Within r2SCAN, Sc₂O₂(OH)F (space group Pm) is found to have an average volume per atom of 10.8 Å^3/atom.
Li3FeN2 (space group Ibam) was studied in r2SCAN, where its max. atomic moment equals 2.97 Bohr magnetons, its J_s equals 0.00 T and its magnetic energy difference ΔE = E_other − E_FM (lowest-energy other order) equals -747 meV per magnetic atom.
Experiment gives GeS2 (Fdd2) a density of 2.94 g/cm³ (orthorhombic, single crystal). Experiment gives GeS2 (phase not stated) a cohesive energy of 3.63 eV per atom (heats of formation). Within r²SCAN+rVV10, orthorhombic GeS2 (space group Fdd2) is found to have a calculated density of 2.99 g/cm3, a signed distance to the hull of all other phases (positive above) of 7 meV atom⁻¹ and an E_coh of 3.80 eV atom⁻¹.
Within r2SCAN, VOsP (space group Pnma) is found to have a calculated energy gap of 0.00 eV.
Within r2SCAN, CoNiBe₂ (space group P4/mmm) is found to have an average volume per atom of 8.5 Å^3/atom.
Within r2SCAN, MgAl₂HfN₄ (space group R3̄m) is found to have a magnetization M of 0.00 μ_B/atom.
Within PBE, K2Au (space group I4/mmm) is found to have a magnetization M of 0.00 μ_B/atom.
Within isotropic Eliashberg theory in r²SCAN, LiCuH₃ (space group Pm3̄m) is found to have an isotropic Migdal–Eliashberg critical temperature of 19.4 K.
rhombohedral potassium hexafluoroarsenate(V) (space group R3̄) was studied in r2SCAN, where its ε_∞ equals 1.85, its min. optical phonon freq. (Γ point) equals 68 cm-1 and its maximum phonon frequency ω_max at Γ (with NAC) equals 723 cm-1.
Within r2SCAN, CaRh₂O₄ (space group P2/m) (temperature: 300, grain: 20) is found to have a phonon thermal conductivity κ_ph in the direction where it is highest, from the Boltzmann equation with r2SCAN at 300 K of 42.56 W/(m K), a direction-averaged phonon thermal conductivity of the isotopically pure crystal at 300 K from the Boltzmann transport equation with r2SCAN of 25.86 W/(m K), a four-phonon (4ph) share of scattering among the phonons responsible for heat transport at 300 K from the Peierls–Boltzmann equation in r2SCAN of 6 % and a Λ_50 at 300 K (phonon BTE, r2SCAN) of 49.3 nm.
Within PBEsol, lithium monouranate (Li₂UO₄) (space group C2/m) (temperature: 300) is found to have a four-phonon scattering fraction for heat-carrying phonons at 300 K (BTE, PBEsol) of 9 % and a mean free path at which the normalised cumulative κ_ph reaches 0.5 at 300 K in PBEsol BTE calculations of 40.7 nm.
KTaS₂ (space group R3̄m) (wavelength: 633, thickness: 10) was studied in r2SCAN, where its minimum plasma energy over polarizations equals 1.09 eV, its power reflection coefficient at 633 nm equals 47 %, its Q_LSP (−ε′/ε″) at 633 nm equals 0.00, its CIELAB L* equals 59, its a* equals 20 and its yellowness (b*) equals 16.
Within PBEsol, from the optical spectrum, Mg₂ZnGa₂ (space group Fdd2) (wavelength: 250, thickness: 10) is found to have a free-carrier plasma frequency ω_p of 6.32 eV.
Zr6MoSb2 (space group P-62m) (wavelength: 633, thickness: 10) was studied in PBEsol, for the best-conducting or the mean polarisation (remark: above a zero of ε1 at 0.50 eV that is too damped to count), where its ħω_p of the lowest plasmon (most conductive polarisation or polarisation average) equals 17.16 eV.
Th₂N₂ClF (space group R3m) was studied in HSE06, where its calculated smallest direct band-gap energy E_g,dir equals 3.10 eV, its calculated density equals 7.97 g/cm3 and its signed distance to the hull of all other phases (positive above) equals 29 meV atom⁻¹.
LiBeBN₂ (space group Pmma) was studied in r²SCAN+rVV10, where its heat of formation equals -1.15 eV atom⁻¹.
Within r2SCAN, HfZr₂Au (space group P4₂/mmc) is found to have a magnetization M of 0.00 μ_B/atom.
ThB2C (space group Pmma) was studied in PBE, where its average volume per atom equals 12.3 Å^3/atom.
Mg₂PdB₂ (space group R3̄m) was studied in r2SCAN, where its average volume per atom equals 12.3 Å^3/atom.
Within r2SCAN, LiZnSi (space group F4̄3m) is found to have an average volume per atom of 16.4 Å^3/atom.
ErB₂C₂ (space group P4/mbm) was studied in anisotropic Eliashberg theory in r²SCAN, where its superconducting transition temperature from anisotropic Eliashberg theory with the r2SCAN functional equals 3.2 K.
Within r2SCAN, ordered Cd₀.₅Zn₀.₅GeO₃ (space group R3) is found to have an ion-clamped dielectric constant (r²SCAN) of 4.09.
Within r²SCAN+rVV10, HgUO₄ (space group R3̄m) is found to have a calculated energy gap of 2.04 eV.
Within HSE06, NiCr₂S₄ (space group C2/m) is found to have a calculated smallest direct band-gap energy E_g,dir of 1.39 eV.